First-principles data

Q: What does r2SCAN+rVV10 give for Cu3GeS4 in P-43m?
A: The formation energy is -0.42 eV/atom.

Q: What does r2SCAN+rVV10 with independent particles and HSE06's gap, at 589 nm give for Ba16GeO17 in P1?
A: The birefringence at 589 nm, if that lies below the direct gap is 0.006 and the refractive index at 589 nm, if that lies below the direct gap is 2.04.

Q: What does r2SCAN+U give for CuAmO2 in P63/mmc?
A: The formation energy is -2.26 eV/atom.

Task: estimate the vdW-DF-cx result for LuSe2 in Pnma.
Answer: density 6.85 g/cm³ and energy above competing phases 193 meV/atom

Task: estimate the a learned potential, on a structure that the potential relaxed and DFT didn't result for MoTc2Ga in P42/mmc.
Answer: volume by a learned potential, on a structure that it relaxed and DFT didn't 14.38 Å³ per atom, formation energy by a learned potential, on a structure that it relaxed and DFT didn't -0.126 eV per atom and energy above rivals by a learned potential, on a structure that it relaxed and DFT didn't 65 meV per atom

Q: What does r2SCAN+rVV10 give for BiHfSbO4S in P21/c?
A: The bulk modulus is 99 GPa.

Q: What does DFT (r2SCAN) give for V3BN in Cmcm (spin-orbit: if heavy)?
A: The logarithmic mean energy of the phonons that couple is 35.8 meV, the London penetration depth without defects in r2SCAN, with any correction for spin-orbit coupling is 64 nm, the coherence length without defects in r2SCAN, with any correction for spin-orbit coupling is 462 nm and the product of λ and the phonons' mean square energy in r2SCAN, with any correction for spin-orbit coupling is 742 meV².

Task: estimate the DFT (r2SCAN) result for Sr2Te7O16 in P1.
Answer: shear modulus 15 GPa and Young's modulus 37 GPa

Q: What does r2SCAN+rVV10 give for Lu3Pd7Au2 in P4/mmm?
A: The bulk modulus is 158 GPa.

Q: What does Boltzmann equation in PET-MAD, on a structure that the potential relaxed and DFT didn't give for ZnIn2SnP4 in P-42m (temperature: 300)?
A: The mean lattice thermal conductivity at 300 K by the Boltzmann equation in a learned potential is 41.13 W/(m K), the lattice thermal conductivity in its best direction at 300 K by the Boltzmann equation in a learned potential is 42.53 W/(m K), the lattice thermal conductivity in its worst direction at 300 K by the Boltzmann equation in a learned potential is 40.44 W/(m K), the ratio of the best direction's lattice thermal conductivity to the worst's at 300 K by the Boltzmann equation in a learned potential is 1.05, the mean lattice thermal conductivity with one isotope of each element at 300 K by the Boltzmann equation in a learned potential is 44.06 W/(m K) and the mean width of the phonons, as a share of their frequency, at 300 K by the Boltzmann equation in a learned potential is 0.38 %.

Task: estimate the HSE06+D3 result for GeTe2Se2S6O18F6 in P-1.
Answer: volume 16.6 Å³/atom

Q: What does DFT (r2SCAN) give for a (111)-oriented PbGe3O8 surface in Cmmm?
A: The surface energy is 0.90 J/m2.

Q: What does DFT (r2SCAN) give for Li2BaCd4 in I4/mmm?
A: The shear modulus is 15 GPa and the Young's modulus is 40 GPa.

As measured, ZnSb (Pbca) has a thermal conductivity of 0.03 W/(cm K) (298 K, electrical conductivity 556 S/cm) and a thermal conductivity of 3 W/(m K) (298 K, conductivity 556 S/cm).
Q: What does DFT (r2SCAN) give for CdSb-type zinc monoantimonide?
A: The lattice thermal conductivity along a at 300 K by the Boltzmann equation in r2SCAN is 2.20 W/(m K), the lattice thermal conductivity along b at 300 K by the Boltzmann equation in r2SCAN is 2.74 W/(m K), the lattice thermal conductivity along c at 300 K by the Boltzmann equation in r2SCAN is 2.71 W/(m K), the free path beyond which half of the heat is carried at 300 K by the Boltzmann equation in r2SCAN is 104.0 nm, the mean lattice thermal conductivity with one isotope of each element at 300 K by the Boltzmann equation in r2SCAN is 2.56 W/(m K) and the share of the heat-carrying phonons' scattering that is by four-phonon collisions at 300 K by the Boltzmann equation in r2SCAN is 9.0 %.

Task: estimate the DFT (r2SCAN) result for LiTiB4 in P6/mmm.
Answer: formation energy -0.57 eV/atom

Task: estimate the DFT (r2SCAN) result for Ca4MgHgAs4 in P21.
Answer: density 4.48 g/cm³, energy above competing phases 8 meV/atom and cohesive energy 3.34 eV/atom

Q: What does DFT (r2SCAN) give for GeO (germanium(II) oxide) in R3?
A: The density is 4.86 g/cm³, the energy above competing phases is 184 meV/atom and the cohesive energy is 4.54 eV/atom.

Q: What does Boltzmann equation in PET-MAD, on a structure that the potential relaxed and DFT didn't give for K3SnB12Br15 in R3 (temperature: 300)?
A: The mean width of the phonons, as a share of their frequency, at 300 K by the Boltzmann equation in a learned potential is 12.00 %.

Task: estimate the hybrid DFT (HSE06) result for B3N3H2 in Pmmn.
Answer: calculated least direct gap 5.61 eV

Q: What does DFT (r2SCAN) give for In4Ge4O13F in F-43m?
A: The volume is 10.8 Å³/atom.

Q: What does r2SCAN+rVV10 give for CaAl3(NO2)F12 in Cmcm?
A: The bulk modulus is 65 GPa.

Task: estimate the AMSET (on r2SCAN's bands) result for MgTlAlGeAs4 in I-4 (wavelength: 630, thickness: 600, diameter: 10, bias: 0.5, gap: HSE06, bands: semilocal).
Answer: mobility of electrons in the photodiode 1870.8 cm²/(V s) and mobility of holes in the photodiode 98.3 cm²/(V s)

Task: estimate the hybrid DFT (HSE06) result for ZnBe4Te5 in R3m.
Answer: calculated band gap 2.30 eV

Q: What does DFT (r2SCAN) give for the (103) surface of TbReCo in Imma?
A: The work function is 3.72 eV.